Calculated properties

## hexagonal Ni3In2Bi [P63/mmc, No. 194]
DFT (LDA) results
remark: doubtful: it includes the strain energy of another functional's geometry
ΔH_f: -0.12 eV per atom

## tetragonal Ga5P2AsSb2 [I-4m2, No. 119]
DFT-PBEsol results
ΔH_f: -0.22 eV per atom

## monoclinic Bi6GeTe3Se2 [C2/m, No. 12]
DFT-PBEsol results
ΔH_f: -0.09 eV per atom

## rhombohedral LaZrN2 [R-3m, No. 166]
OFR2 results
remark: doubtful: it includes the strain energy of another functional's geometry
ΔH_f: -1.82 eV per atom

## tetragonal YZrPt2 [P4/mmm, No. 123]
PET-OMAD-S (machine-learned potential) results
ΔH_f: -1.05 eV per atom

## trigonal Cd5HgS5Te [P3m1, No. 156]
MS0 results
ΔH_f: -0.52 eV per atom

## RbCuCrTe2 [I-4m2]
MACE-MPA-0 (machine-learned potential) results
ΔH_f: -0.40 eV per atom

## monoclinic PdCu2F5 [C2/m, No. 12]
DFT-HSE06 results
remark: doubtful: it includes the strain energy of another functional's geometry
ΔH_f: -1.23 eV per atom

## tetragonal MnFe4Pt4Ni [P4mm, No. 99]
WC results
remark: doubtful: it includes the strain energy of another functional's geometry
ΔH_f: -0.14 eV per atom

## monoclinic Pb2SnBeTe4 [C2/m, No. 12]
SevenNet-l3i5 (machine-learned potential) results
ΔH_f: -0.20 eV per atom

## tetragonal Cu2PbAs2 [I-42d, No. 122]
DFT (LDA) results
ΔH_f: 0.39 eV per atom

## monoclinic SrLi2Y3S6 [C2/m, No. 12]
DFT-r2SCAN results
ΔH_f: -2.21 eV per atom

## FePt3Ni2 [Cmmm]
DFT-PBEsol results
ΔH_f: -0.16 eV per atom

## rhombohedral GaBPAs [R3m, No. 160]
DFT-HSE06 results
remark: doubtful: it includes the strain energy of another functional's geometry
ΔH_f: -0.04 eV per atom

## trigonal AlSnSb [P-3m1, No. 164]
DFT-HSE06 results
remark: doubtful: it includes the strain energy of another functional's geometry
ΔH_f: -0.07 eV per atom

## Mo2NbGe2 [P4/mbm]
MS1 results
remark: doubtful: it includes the strain energy of another functional's geometry
ΔH_f: -0.13 eV per atom

## rhombohedral Ru3Ni2Si5 [R-3m, No. 166]
PET-OMat-S (machine-learned potential) results
ΔH_f: -0.37 eV per atom

## monoclinic Pt2Cu3Au3 [P2/m, No. 10], P2/m atomic arrangement with 53% mixed pairs
SevenNet-0 (machine-learned potential) results
ΔH_f: -0.05 eV per atom

## orthorhombic Mn2Fe2Pt3 [Imm2, No. 44]
DFT-HSE06 results
remark: doubtful: it includes the strain energy of another functional's geometry
ΔH_f: -0.01 eV per atom

## ZrW3S5Te3 [P3m1]
MACE-MPA-0 (machine-learned potential) results
remark: doubtful: it includes the strain energy of another functional's geometry
ΔH_f: -0.60 eV per atom

## tetragonal Na2ScH5 [P4/mmm, No. 123]
AM05 results
ΔH_f: -0.07 eV per atom

## Li2AgIn [F-43m]
vdW-DF-cx results
ΔH_f: -0.28 eV per atom

## monoclinic Pd4AuCuSn4 [Pm, No. 6]
r2SCAN+SOC results
remark: doubtful: it includes the strain energy of another functional's geometry
ΔH_f: -0.33 eV per atom

## monoclinic Ag2Te2Se [C2/m, No. 12]
BEEF-vdW results
ΔH_f: 0.03 eV per atom